Simulation summary

crystal & case & theory & remark & initial-state average ICOHP of the back bonds to Ge left unbroken, for surface Ge that gains 1 added H neighbors [eV] & mean ICOHP of remaining germanium–germanium back bonds after the modification at surface Ge attached to 1 added H [eV] \\
\hline
Ge(110) with a full top-site H termination (one H per top Ge atom) after adsorbing 4.4 HCl per nm² & periodic surface cell, 1.36 nm² in area & r2SCAN+rVV10 & a rebuilt layer, which a real surface needn't reach; from a provisional projection & -5.27 & -5.38 \\